Computed values

When La2Rh4Ge3Sb (P-4m2) is calculated with r²SCAN, the rigidity modulus is 48.1 GPa, the elastic modulus is 129 GPa, the lateral contraction ratio ν is 0.34, the crystallographic density D_x is 8.83 g cm⁻³, the bulk modulus under hydrostatic loading is 136 GPa and the universal anisotropy index A^U is 0.26.
We ran r²SCAN on RuIr (P-6m2) and found that its rigidity modulus is 176 GPa, its elastic modulus is 455 GPa, its lateral contraction ratio ν is 0.29, its crystallographic density D_x is 17.6 g cm⁻³, its bulk modulus under hydrostatic loading is 361 GPa and its universal anisotropy index A^U is 0.44.
When LaNb4O6 (P4/mmm) is calculated with r²SCAN, the rigidity modulus is 115 GPa, the elastic modulus is 292 GPa, the lateral contraction ratio ν is 0.28, the crystallographic density D_x is 7.20 g cm⁻³, the bulk modulus under hydrostatic loading is 215 GPa and the universal anisotropy index A^U is 0.33.
We ran r²SCAN on MgRh2Ga5 (Immm) and found that its rigidity modulus is 34.9 GPa, its elastic modulus is 93.0 GPa, its lateral contraction ratio ν is 0.33, its crystallographic density D_x is 7.57 g cm⁻³, its bulk modulus under hydrostatic loading is 76.1 GPa and its universal anisotropy index A^U is 2.0.
We ran r²SCAN on Th2Au (I4/mcm) and found that its rigidity modulus is 24.5 GPa, its elastic modulus is 66.9 GPa, its lateral contraction ratio ν is 0.37, its crystallographic density D_x is 13.1 g cm⁻³, its bulk modulus under hydrostatic loading is 81.9 GPa and its universal anisotropy index A^U is 0.76.
We ran r²SCAN on Sc6Si2AsSe3 (C2/m) and found that its rigidity modulus is 55.7 GPa, its elastic modulus is 137 GPa, its lateral contraction ratio ν is 0.23, its crystallographic density D_x is 4.28 g cm⁻³, its bulk modulus under hydrostatic loading is 83.4 GPa and its universal anisotropy index A^U is 0.35.
When CoPd2Se2 (Ibam) is calculated with r²SCAN, the rigidity modulus is 44.9 GPa, the elastic modulus is 118 GPa, the lateral contraction ratio ν is 0.32, the crystallographic density D_x is 8.91 g cm⁻³, the bulk modulus under hydrostatic loading is 108 GPa and the universal anisotropy index A^U is 0.06.
When GaTi8N4 (I4/m) is calculated with r²SCAN, the rigidity modulus is 74.2 GPa, the elastic modulus is 196 GPa, the lateral contraction ratio ν is 0.32, the crystallographic density D_x is 5.20 g cm⁻³, the bulk modulus under hydrostatic loading is 181 GPa and the universal anisotropy index A^U is 8.1.
We ran r²SCAN on Ta3Nb2W3 (Immm) and found that its rigidity modulus is 63.4 GPa, its elastic modulus is 174 GPa, its lateral contraction ratio ν is 0.37, its crystallographic density D_x is 15.6 g cm⁻³, its bulk modulus under hydrostatic loading is 231 GPa and its universal anisotropy index A^U is 0.34.
We ran r²SCAN on Sr7Sn3N2 (Cmmm) and found that its rigidity modulus is 30.8 GPa, its elastic modulus is 73.8 GPa, its lateral contraction ratio ν is 0.20, its crystallographic density D_x is 4.74 g cm⁻³, its bulk modulus under hydrostatic loading is 40.5 GPa and its universal anisotropy index A^U is 0.09.
We ran r²SCAN on CuZn2IrO6 (P21/c) and found that its rigidity modulus is 61.3 GPa, its elastic modulus is 162 GPa, its lateral contraction ratio ν is 0.32, its crystallographic density D_x is 7.66 g cm⁻³, its bulk modulus under hydrostatic loading is 138 GPa and its universal anisotropy index A^U is 1.1.
We ran r²SCAN on TiTa3B4 (Pmm2) and found that its rigidity modulus is 222 GPa, its elastic modulus is 527 GPa, its lateral contraction ratio ν is 0.19, its crystallographic density D_x is 11.9 g cm⁻³, its bulk modulus under hydrostatic loading is 280 GPa and its universal anisotropy index A^U is 0.09.